{"formula": "Zr3Dy4O12", "sg": "#2", "xc": "r2SCAN", "E(VB) − E(VB−1) [eV]": 0.00}
{"formula": "ordered FrI0.25Cl0.75", "sg": "#65", "xc": "r²SCAN+rVV10", "E(VB) − E(VB−1) [eV]": 0.04}
{"formula": "ScNa3Sb2Se6", "sg": "#12", "xc": "r²SCAN+rVV10", "E(VB) − E(VB−1) [eV]": 0.85}
{"formula": "SnPbAg2Cl6", "sg": "#146", "xc": "r²SCAN+rVV10", "E(VB) − E(VB−1) [eV]": 0.00}
{"formula": "Cu3TaTe2Se2", "sg": "Cmm2", "xc": "r²SCAN+rVV10", "E(VB) − E(VB−1) [eV]": 0.02}
{"formula": "UCa3N4", "sg": "#13", "xc": "r2SCAN", "E(VB) − E(VB−1) [eV]": 0.00}
{"formula": "CaNaPO4", "sg": "#63", "xc": "r2SCAN", "E(VB) − E(VB−1) [eV]": 0.03}
{"formula": "RhRb3O3", "sg": "#63", "xc": "r2SCAN", "E(VB) − E(VB−1) [eV]": 0.00}
{"formula": "BaMg3(CO3)4", "sg": "R32", "xc": "r2SCAN", "E(VB) − E(VB−1) [eV]": 0.44}
{"formula": "RbHoS2O8", "sg": "#147", "xc": "r2SCAN", "E(VB) − E(VB−1) [eV]": 0.00}
{"formula": "La3ONTe2", "sg": "#62", "xc": "r²SCAN+rVV10", "E(VB) − E(VB−1) [eV]": 0.00}
{"formula": "Ga3Rb2", "sg": "#139", "xc": "r2SCAN", "E(VB) − E(VB−1) [eV]": 0.48}